Computed values

Task: estimate the r²SCAN result for CaZnSbF (P4/nmm).
Answer: ΔE$_{f}$ -1.90 eV atom⁻¹

Task: estimate the r²SCAN result for Ag2MnTe2 (Cc).
Answer: ΔE$_{f}$ -0.27 eV atom⁻¹